[SCAN] Li2CdSn (P-6m2): heat of formation = 0.01 eV atom⁻¹
[r²SCAN] NiMo2 (Fm-3m): heat of formation = 0.73 eV atom⁻¹
[r²SCAN] InScO3 (R-3c): heat of formation = -2.70 eV atom⁻¹
[r²SCAN] spinel cadmium indium oxide (remark: doubtful: it includes the strain energy of another functional's geometry): heat of formation = -1.72 eV atom⁻¹
[GGA-PBE] TiMoNi2Si4 (P2/m): heat of formation = -0.40 eV atom⁻¹
[DFT-LDA] boron monophosphide (P63/mmc): heat of formation = 0.02 eV atom⁻¹ [expt.: BP (phase not stated): formation enthalpy -27.6 kcal/mol (298 K, crystalline, fluorine bomb calorimetry)]
[r²SCAN+D3(BJ)] Rb4CdAsP (R3m): heat of formation = -0.48 eV atom⁻¹
[DFT-LDA] ordered TaMoS2.5Se1.5 (Pm) (remark: doubtful: it includes the strain energy of another functional's geometry): heat of formation = -1.00 eV atom⁻¹
[rSCAN] YSc2InN4 (Pmm2): heat of formation = -1.55 eV atom⁻¹
[PBE+U] Zn4CrGaO7 (P63/mmc): heat of formation = -1.97 eV atom⁻¹
[PET-OMat-S (machine-learned potential)] InB3N4 (P-6m2): heat of formation = 0.56 eV atom⁻¹
[GGA-PBE] InBAsSb (R3m) (remark: doubtful: it includes the strain energy of another functional's geometry): heat of formation = 0.17 eV atom⁻¹